- NiCuS4 (#15), sheet, N = 2 layers: r2SCAN work function φ 5.20 eV
- CaZnO2(10-10) surface (#152), 6.3 Å thick film: MACE-MPA-0 (machine-learned potential) E_surf 0.92 J m-2
- Co2PdNi(11-20) surface (#187), 6.4 Å thick film: vdW-DF2 (remark: doubtful: it includes the strain energy of another functional's geometry) E_surf 1.40 J m-2
- NbGe (P213), (001) surface, 15.3 Å film: HISS calculated energy band gap 0.00 eV